{"formula": "Mg3ZnS4", "sg": "Pmn2_1, orthorhombic", "xc": "r2SCAN+rVV10", "formation energy from the elements [eV/atom]": -1.47}
{"formula": "orthorhombic silicon(IV) selenide", "case": "temperature: 300", "xc": "HSE06+D3", "lattice thermal conductivity along the c axis at 300 K (BTE, HSE06) [W/(m·K)]": 16.54}